Computed values

TaMo2SiC4 (space group P3m1, #156)
functional: BLYP
remark: doubtful: it includes the strain energy of another functional's geometry
E_f: -0.02 eV atom⁻¹

MnRu2Sb (space group Fm-3m)
functional: TM
E_f: -0.26 eV atom⁻¹

Ta2Mo3VC3 (tantalum molybdenum vanadium carbide) (space group P3m1, #156)
functional: PET-OMAD-S (machine-learned potential)
E_f: -0.37 eV atom⁻¹

WSbO4 (space group Pnc2, #30)
functional: DFT-r2SCAN
E_f: -1.75 eV atom⁻¹

scandium nitride (ScN) (space group P-6m2, #187)
functional: DFT-r2SCAN
E_f: -1.66 eV atom⁻¹
experiment: ScN (Fm-3m): formation enthalpy -285 kJ/mol (298 K)

YN2 (yttrium nitride) (space group C2/c, #15)
functional: DFT-HSE06
E_f: -0.75 eV atom⁻¹

ScInN2 (scandium indium nitride) (space group C2/m, #12)
functional: DFT (LDA)
remark: doubtful: it includes the strain energy of another functional's geometry
E_f: -1.11 eV atom⁻¹

Ag2In intermetallic (space group Immm, #71)
functional: DFT-HSE06
E_f: -0.06 eV atom⁻¹